Calculated properties

## amorphous SiO2 with a surface OH density of 4.1 nm⁻², etch step (*O)2Si(OH)2 + H2O(g) → (*O)Si(OH)3 + *OH (H2O breaking the Si-O back bond; once the site has reacted with 1 H2O), at the Si that starts bonded to O at 1.61, O at 1.63, O at 1.63 and O at 1.63 Å, whose 1.63 Å bond breaks, 1.45 nm² cell
r²SCAN+rVV10 results
remark: one patch of a glass that a learned potential made; one site of one small amorphous model; the surface is metastable, as it has a lower form
bond length d_Si–O in the product for the bond formed in the reaction: 1.64 angstrom
bond length d_O–H in the product for the bond formed in the reaction: 0.97 angstrom